Simulation summary

Formula & Space group & System & Theory & Remark & Result \\
\hline
rutile TiO$_{2}$ & P4$_{2}$/mnm, tetragonal & Al replacing Ti, charge +1, spin 1, about Cs symmetry, nucleus: O with 2 Ti at 1.87 to 2.06 Å and 1 Al at 1.92 Å, 2.66 Å from the atom with the most spin & PBEsol on HSE06 geometries & - & ¹⁷O A$_{iso}$ -5.09 MHz; ¹⁷O dipolar hyperfine coupling T (A∥ = a$_{iso}$ + 2T) 3.44 MHz; ¹⁷O C$_{Q}$ -1.71 MHz; local spin population from Voronoi analysis 0.084 electrons \\
baddeleyite (ZrO$_{2}$) & - & Sb replacing Zr, charge +1, no free-carrier scattering, 1e20 defects/cm³, 300 K, relaxation-time approximation & HSE06 (partly with r2SCAN force constants) + T-matrix and Boltzmann transport & the same calculation in r2SCAN missed its lab check on dopants that give free carriers; the defect's scattering is probably a little low; the host's anharmonic force constants fit less well than usual & upper cutoff frequency for 50% of the cumulative phonon thermal conductivity 2.9 THz; phonon mean free path Λ corresponding to a normalized cumulative thermal conductivity of 50% 19 nm \\
bare W(110) surface & - & reaction C2H3O2* + NH3 → AcOH + NH2* at a full inhibitor layer of acetic acid (bound by AcOH → C2H3O2* + ½ H2; 7.4 per nm²), 1.48 nm² cell & r2SCAN+rVV10 & - & Bader atomic charge of the N atom taking part in the reaction, at the transition state -1.25 e; Bader atomic charge of the H atom taking part in the reaction, at the transition state 0.64 e \\
gas-phase dissociative ionization e⁻ + Si(tBu)F3 → Si(tBu)F2 + F⁺ + 2 e⁻ & - & - & ωB97M-V//ωB97X-D3(BJ) & not checked against measurements & minimum energy thermochemically required for the reaction at 0 K 24.45 eV \\
hydroxylated rutile SnO2(110), with 4.7 terminal OH and 4.7 bridging OH per nm² & - & reaction O-H* + O-Sn(NMe2)3* → (O)2Sn(NMe2)2* + HNMe2 (later ligand exchange; following O-H* + Sn(NMe2)4 → O-Sn(NMe2)3* + HNMe2; the grafted Sn is bonded to one O and one OH of the surface), 1.29 nm² cell & RPBE//r2SCAN+rVV10 & r2SCAN+rVV10 missed its lab check on barriers; a lower path may exist; other bonds change too; sensitive to the slab's thickness & reverse activation energy from the adsorbed products 0.54 eV; E$_{a}$,overall incl. desorption (largest energy increase from any state to a later one) 0.30 eV \\
HBr adsorbed on bare bixbyite-structured In$_{2}$O$_{3}$(111) & - & coverage 0.56 per nm², intact & r2SCAN+rVV10 & at best metastable, as a reacted form is lower in r2SCAN+rVV10 & adsorption-induced deformation energy of the surface 0.01 eV; molecular deformation energy on adsorption 0.00 eV; interaction energy of adsorbate and substrate frozen in their adsorbed geometries -0.50 eV; nonlocal correlation contribution to the adsorption energy (dispersion) -0.17 eV; zero-point energy change upon adsorption (ΔZPE) 0.04 eV; highest adsorbate harmonic frequency 2562 1/cm \\
dissociative electron attachment to gas-phase CuH$_{2}$ yielding CuH⁻ + H & - & - & CCSD(T)//ωB97X-D3(BJ) & not checked against measurements & minimum energy thermochemically required for the reaction at 0 K 0.81 eV \\
β-Si$_{3}$N$_{4}$(0001) with 6.0 OH/nm² and 6.0 NH/nm² & - & reaction Hacac → acac* + H* (by O-H scission, opening one of the surface's Si-N bonds; Hacac = acetylacetone (enol)), 1.50 nm² cell & optB88-vdW//r2SCAN+rVV10 & r2SCAN+rVV10 missed its lab check on barriers; the slab has a lower form & E$_{a}$ from the adsorbed state 1.99 eV; transition-state level, with the zero of energy at the separated reactants 1.09 eV \\